reaction HCOOH* → HCOO* + H* on Ru(10-15) precovered with 2.2 TMM per nm², 1.35 nm² cell, tmm: trimethylenemethane by r²SCAN+rVV10//rev-vdW-DF2 (remark: the same calculation in rev-vdW-DF2 missed its lab check on clean surfaces' barriers; the layer has a lower arrangement that the search missed; the barrier may be too high, as the path starts above the reactants' lowest state; counts from the reactant's rearranged layer; the top may be too high, as its layer is in a higher form than the reactant's; the search may have missed a lower arrangement of the layer; any barrier to entering the layer is left out) => apparent activation energy relative to the gas-phase reactant -0.70 eV
Si3H8(ads) → SiH3SiHSiH3(ads) + H(ads) on TiSi2(111) (C54 phase, Si termination, Br precoverage 8.8 nm⁻²), 1.36 nm² cell by r²SCAN+rVV10//rev-vdW-DF2 (remark: the same calculation in rev-vdW-DF2 missed its lab check on clean surfaces' barriers; the layer has a lower arrangement that the search missed; the surface itself rearranges; counts from the reactant's rearranged layer; the top may be too high, as its layer is in a higher form than the reactant's; the search may have missed a lower arrangement of the layer; may include a further rebuilding of the surface; the layer is metastable) => apparent activation energy relative to the gas-phase reactant 1.87 eV
reaction NiCp(NO)* → Ni(Cp)* + NO* on Al/Ni-terminated NiAl(110) precovered with 3.0 (Cp) per nm², 1.64 nm² cell by r²SCAN+rVV10//rev-vdW-DF2 (remark: the same calculation in rev-vdW-DF2 missed its lab check on clean surfaces' barriers; any barrier to entering the layer is left out) => apparent activation energy relative to the gas-phase reactant -1.06 eV
*Co(CO)3(NO) decomposition to *Co(CO)3 + *NO over the Si-terminated (111) facet of CoSi2 already covered by 5.4 Co adatoms per nm², 1.12 nm² cell by r²SCAN+rVV10//rev-vdW-DF2 (remark: the same calculation in rev-vdW-DF2 missed its lab check on clean surfaces' barriers) => apparent activation energy relative to the gas-phase reactant -2.30 eV
reaction Ir(CH2CHCHCH2)(Cp)* → Ir(CH2CHCHCH2)* + (Cp)* on Ir(111) precovered with 5.6 CO per nm², 1.61 nm² cell by r²SCAN+rVV10//rev-vdW-DF2 (remark: the same calculation in rev-vdW-DF2 missed its lab check on clean surfaces' barriers; any barrier to entering the layer is left out; the saddle is mainly another motion than the bond's breaking) => apparent activation energy relative to the gas-phase reactant -0.53 eV
the reaction Al(N(CH3)2)3* → Al(N(CH3)2)2* + N(CH3)2* on Al-terminated θ-CuAl2(001) precovered with 1.1 iPr-amd per nm², 1.83 nm² cell, iPr-amd: N,N'-diisopropylacetamidinate by r²SCAN+rVV10//rev-vdW-DF2 (remark: the same calculation in rev-vdW-DF2 missed its lab check on clean surfaces' barriers) => apparent activation energy relative to the gas-phase reactant -1.62 eV, ΔEa,app (covered − clean), with gas-phase reference states 0.21 eV
the reaction SiH3CH3* → CH3* + SiH3* on Si-terminated Mo3Si(110) precovered with 7.4 Br per nm², 1.35 nm² cell by RPBE//rev-vdW-DF2 (remark: the top lies below the separated reactants or products) => apparent activation energy relative to the gas-phase reactant 2.45 eV
surface reaction MoOCl3_ads → MoOCl2_ads + Cl_ads on Mo(110) with 10.7 × 10¹⁴ cm⁻² of preadsorbed Si, 1.12 nm² cell by RPBE//rev-vdW-DF2 (remark: the top lies below the separated reactants or products) => apparent activation energy relative to the gas-phase reactant -0.75 eV, ΔEa,app (covered − clean), with gas-phase reference states 2.25 eV
reaction Rh(EtCp)(cod)* → Rh(cyclo[CH2CH2CHCHCH2CHCHCH])(EtCp)* + H* on Rh(111) precovered with 5.7 CO per nm², 1.57 nm² cell, cod: 1,5-cyclooctadiene by rev-vdW-DF2 (remark: this method missed its lab check on clean surfaces' barriers; the barrier may be too high, as the path starts above the reactants' lowest state; any barrier to entering the layer is left out) => apparent activation energy relative to the gas-phase reactant -1.63 eV
surface reaction Al(CH3)2Cl(ads) → Al(CH3)2(ads) + Cl(ads) on Al/Ir-terminated IrAl(110) with 15.6 Ir adatoms per nm², 1.02 nm² cell by rev-vdW-DF2 (remark: this method missed its lab check on clean surfaces' barriers; the barrier may be far too high, as the path may not begin at the reactant's lowest pose) => apparent activation energy relative to the gas-phase reactant -2.05 eV
reaction Co(iPr-dad)2* → Co(iPr-dad)* + iPr-dad* on Co/Si-terminated CoSi(100) precovered with 20.5 Co per nm², 1.56 nm² cell, iPr-dad: 1,4-diisopropyl-1,4-diazabutadiene by RPBE//rev-vdW-DF2 (remark: the barrier may be far too high, as the path may not begin at the reactant's lowest pose; the surface itself rearranges; may include the slab's own magnetism; DFT didn't follow the whole path) => apparent activation energy relative to the gas-phase reactant 2.16 eV
the reaction SiH3CH3* → CH3* + SiH3* on Si-terminated tetragonal MoSi2(112) precovered with 6.5 Br per nm², 1.24 nm² cell by RPBE//rev-vdW-DF2 (remark: the layer has a lower arrangement that the search missed; the surface itself rearranges; the layer rearranges into a higher form than its reference, and a lower one may exist) => apparent activation energy relative to the gas-phase reactant 3.69 eV, ΔEa,app (covered − clean), with gas-phase reference states 2.07 eV
the reaction cyclo[C(CH3)(SiI3)CHCHCHCH]* → cyclo[C(CH3)(SiI2)CHCHCHCH]* + I* on Si-terminated HfSi(210) (axes b < c < a) by r²SCAN+rVV10//rev-vdW-DF2 (remark: the same calculation in rev-vdW-DF2 missed its lab check; the barrier may be too low, as DFT didn't follow the whole path; it probably has a faster way to split) => apparent activation energy relative to the gas-phase reactant -2.42 eV
NbF5* → NbF4* + F* on I-precovered, Si-terminated NbSi2(10-12) (5.2 I/nm²), 1.53 nm² cell by rev-vdW-DF2 (remark: this method missed its lab check on clean surfaces' barriers; any barrier to entering the layer is left out; the saddle is mainly another motion than the bond's breaking) => apparent activation energy relative to the gas-phase reactant -0.16 eV
reaction AlH3(N(CH3)3)* → AlH2(N(CH3)3)* + H* on Al/Rh-terminated RhAl(110) precovered with 11.9 F per nm², 1.01 nm² cell by optB88-vdW//rev-vdW-DF2 (remark: the same calculation in rev-vdW-DF2 missed its lab check on clean surfaces' barriers; the layer has a lower arrangement that the search missed; the saddle has no imaginary mode on a rigid slab; the surface itself rearranges; counts from the reactant's rearranged layer; may include a further rebuilding of the surface; any barrier to entering the layer is left out; the saddle is mainly another motion than the bond's breaking) => apparent activation energy relative to the gas-phase reactant -3.93 eV
surface reaction SiH2I2(ads) → SiHI2(ads) + H(ads) on NiSi(111) (Ni/Si termination, Ni precoverage 7.8 nm⁻²), 1.16 nm² cell by rev-vdW-DF2 (remark: this method missed its lab check on clean surfaces' barriers; the path may rise further; only an estimate, as no saddle converged; further bonds break past the saddle; the top lies below the separated reactants or products) => apparent activation energy relative to the gas-phase reactant -3.70 eV
the reaction NiCp(NO)* → Ni(NO)* + (Cp)* on Si-terminated NiSi2(111) precovered with 5.2 I per nm², 1.15 nm² cell by RPBE//rev-vdW-DF2 => apparent activation energy relative to the gas-phase reactant 2.06 eV
scission of SiH3CH3* into CH3* and SiH3* on Si-terminated WSi2 (112) in its tetragonal form, precovered with 8.0 Cl atoms per nm², 1.24 nm² cell by optB88-vdW//rev-vdW-DF2 (remark: the same calculation in rev-vdW-DF2 missed its lab check on clean surfaces' barriers; the layer has a lower arrangement that the search missed; the surface itself rearranges; counts from the reactant's rearranged layer; the top may be too high, as its layer is in a higher form than the reactant's; may include a further rebuilding of the surface; only an estimate, as no saddle converged) => apparent activation energy relative to the gas-phase reactant 2.79 eV, ΔEa,app (covered − clean), with gas-phase reference states 1.84 eV
*SiH3N(CH3)2 decomposition to *N(CH3)2 + *SiH3 over the Si-terminated (10-12) facet of TaSi2 already covered by 17.7 Ta adatoms per nm², 1.53 nm² cell by rev-vdW-DF2 (remark: this method missed its lab check on clean surfaces' barriers; the layer has a lower arrangement that the search missed; further bonds break past the saddle) => apparent activation energy relative to the gas-phase reactant -3.38 eV
elementary step SiCl2I2* → SiCl2I* + I* at the Si/Ti-terminated (0001) surface of Ti5Si3 by optB88-vdW//rev-vdW-DF2 (remark: the same calculation in rev-vdW-DF2 missed its lab check; the program warned about an electronic state; it probably has a faster way to split; a reactant or product has no intact minimum) => apparent activation energy relative to the gas-phase reactant -2.92 eV
reaction PtCl2(CO)2* → PtCl2(CO)* + CO* on Si-terminated PtSi(011) (axes b < a < c) precovered with 2.5 H per nm², 1.58 nm² cell by r²SCAN+rVV10//rev-vdW-DF2 (remark: the same calculation in rev-vdW-DF2 missed its lab check on clean surfaces' barriers; a lower path, on which other bonds change too, may exist; any barrier to entering the layer is left out) => apparent activation energy relative to the gas-phase reactant -1.89 eV
AlH(CH3)2* → Al(CH3)2* + H* on I-precovered, Al-terminated Al3Ti(110) (6.4 I/nm²), 1.4 nm² cell by optB88-vdW//rev-vdW-DF2 (remark: the same calculation in rev-vdW-DF2 missed its lab check on clean surfaces' barriers; the layer has a lower arrangement that the search missed; the barrier may be far too high, as the path may not begin at the reactant's lowest pose; counts from the reactant's rearranged layer; the top may be too high, as its layer is in a higher form than the reactant's; any barrier to entering the layer is left out) => apparent activation energy relative to the gas-phase reactant -0.61 eV
reaction ScCp3* → Sc(cyclo[CCHCHCHCH])Cp2* + H* on Al/Sc-terminated Al3Sc(111) precovered with 15.3 Al per nm², 2.03 nm² cell by optB88-vdW//rev-vdW-DF2 (remark: the same calculation in rev-vdW-DF2 missed its lab check on clean surfaces' barriers; the barrier may be too high, as the path starts above the reactants' lowest state; the surface itself rearranges; a lower path, on which other bonds change too, may exist; the barrier may be too low, as DFT didn't follow the whole path) => apparent activation energy relative to the gas-phase reactant -0.30 eV, ΔEa,app (covered − clean), with gas-phase reference states 0.18 eV
reaction SiH3CH3* → CH3* + SiH3* on Si-terminated MnP-type RhSi(011) (axes b < a < c) precovered with 8.8 CH3 per nm², 1.58 nm² cell by optB88-vdW//rev-vdW-DF2 (remark: the same calculation in rev-vdW-DF2 missed its lab check on clean surfaces' barriers; the layer has a lower arrangement that the search missed; counts from the reactant's rearranged layer; the top may be too high, as its layer is in a higher form than the reactant's; the search may have missed a lower arrangement of the layer; only an estimate, as no saddle converged) => apparent activation energy relative to the gas-phase reactant 3.15 eV